PBE0@PBE run on ordered In₀.₅Ga₀.₅S, two-dimensional structure, in-plane uniaxial ε = -1.5%, ⊥ shortest lattice translation finished: calculated minimum direct band gap = 3.843 eV
GW (G0W0 from PBE) run on rubidium niobate (space group P4mm, tetragonal), in the unit cell of KNbO₃ finished: calculated energy band gap = 2.60 eV
r2SCAN run on elemental silicon (space group C2/m, monoclinic), +1.6% biaxial strain parallel to (001) finished: ΔE vs. the undeformed cell = 5.589 meV/atom, avg. in-plane stress (+ = tension) = 2.625 GPa
rev-vdW-DF2 run on ordered W₀.₇₅Mo₀.₂₅Se₂ (space group Imm2, orthorhombic), +3% axial strain in the [001] direction finished: directionally averaged hole effective mass (harmonic mean) = 0.840 m_e